DFT results

We ran derived from HSE06, and from the study of self-trapping (r²SCAN+rVV10, with the carrier's self-interaction removed), with any spin-orbit correction on Li2In2SiS6 (Cc, no. 9) and found that its calculated band gap, with any spin-orbit shift, less the depth of the self-trapped hole's level is 1.95 eV.
We ran derived from HSE06, and from the study of self-trapping (r²SCAN, with the carrier's self-interaction removed), with any spin-orbit correction on CaLaGa3OS6 (Cmm2, no. 35) and found that its calculated band gap, with any spin-orbit shift, less the depth of the self-trapped hole's level is 2.82 eV.
We ran derived from HSE06, and from the study of self-trapping (r²SCAN+rVV10, with the carrier's self-interaction removed), with any spin-orbit correction on Se2O5 (P2_1/c, no. 14) and found that its calculated band gap, with any spin-orbit shift, less the depth of the self-trapped hole's level is 2.53 eV.
We ran derived from HSE06, and from the study of self-trapping (r²SCAN, with the carrier's self-interaction removed), with any spin-orbit correction on KTl(CN)4 (I4_1/a, no. 88) and found that its calculated band gap, with any spin-orbit shift, less the depth of the self-trapped hole's level is 1.74 eV.
When Sc2TiO5 (Cmcm) is calculated with derived from HSE06, and from the study of self-trapping (r²SCAN, with the carrier's self-interaction removed), with any spin-orbit correction, the calculated band gap, with any spin-orbit shift, less the depth of the self-trapped hole's level is 3.00 eV.
We ran derived from HSE06, and from the study of self-trapping (r²SCAN+rVV10, with the carrier's self-interaction removed), with any spin-orbit correction on Sr2CeO4 (Pbam, no. 55) and found that its calculated band gap, with any spin-orbit shift, less the depth of the self-trapped hole's level is 3.11 eV.
We ran derived from HSE06, and from the study of self-trapping (r²SCAN+rVV10, with the carrier's self-interaction removed), with any spin-orbit correction on CaAsS3 (C2/m, no. 12) and found that its calculated band gap, with any spin-orbit shift, less the depth of the self-trapped hole's level is 2.38 eV.
When rhombohedral BaCN2 is calculated with derived from HSE06, and from the study of self-trapping (r²SCAN, with the carrier's self-interaction removed), with any spin-orbit correction, the calculated band gap, with any spin-orbit shift, less the depth of the self-trapped hole's level is 1.96 eV.
When BaC4O4 (I4/mcm, no. 140) is calculated with derived from HSE06, and from the study of self-trapping (r²SCAN+rVV10, with the carrier's self-interaction removed), with any spin-orbit correction, the calculated band gap, with any spin-orbit shift, less the depth of the self-trapped hole's level is 2.90 eV.
When Bi3InTa4O16 (P1, no. 1) is calculated with derived from HSE06, and from the study of self-trapping (r²SCAN, with the carrier's self-interaction removed), with any spin-orbit correction, the calculated band gap, with any spin-orbit shift, less the depth of the self-trapped hole's level is 2.51 eV.
We ran derived from HSE06, and from the study of self-trapping (r²SCAN+rVV10, with the carrier's self-interaction removed), with any spin-orbit correction on (NH3OH)2C4O4N10·H2O (P-1, no. 2) and found that its calculated band gap, with any spin-orbit shift, less the depth of the self-trapped hole's level is 0.95 eV.
When alpha-RbN3 (I4/mcm) is calculated with derived from HSE06, and from the study of self-trapping (r²SCAN, with the carrier's self-interaction removed), with any spin-orbit correction, the calculated band gap, with any spin-orbit shift, less the depth of the self-trapped hole's level is 4.17 eV.